r2SCAN gives orthorhombic EuAuGe [Imm2, No. 44] a volume-normalised absorption cross-section of a small spherical particle in water over 400–700 nm of 13 μm²/μm³ and a volume-normalised absorption cross-section of a small spherical particle in water over 700–1350 nm of 6.0 μm²/μm³.

r2SCAN predicts that ZrTiN2 [R-3m] has a volume-normalised absorption cross-section of a small spherical particle in water over 400–700 nm of 53 μm²/μm³ and a volume-normalised absorption cross-section of a small spherical particle in water over 700–1350 nm of 1.5 μm²/μm³.

r2SCAN predicts that cubic ZrRhPdSn [F-43m, No. 216] has a volume-normalised absorption cross-section of a small spherical particle in water over 400–700 nm of 11 μm²/μm³ and a volume-normalised absorption cross-section of a small spherical particle in water over 700–1350 nm of 7.0 μm²/μm³.

r2SCAN predicts that CuMgInF6 [P42nm] has a volume-normalised absorption cross-section of a small spherical particle in water over 400–700 nm of 3.0 μm²/μm³ and a volume-normalised absorption cross-section of a small spherical particle in water over 700–1350 nm of 2.7 μm²/μm³.